According to hybrid DFT (HSE06), Hf₂SnO (Fdd2) (at 8 GPa) has a DOS within ~0.2 eV of E_F of 0.169 states/eV per atom.
According to HSE12s, CsKInBi (R3m) (at 1 GPa) has a calculated band gap of 0.6 eV.
At the WC level, LaFeO₃ (R-3c) (spins up-up-down-down) shows a calculated band gap of 0.0 eV.
According to DFT-PBEsol, Gd₂TaNbO₈ (P2) has an atomic volume of 12 Å³/atom.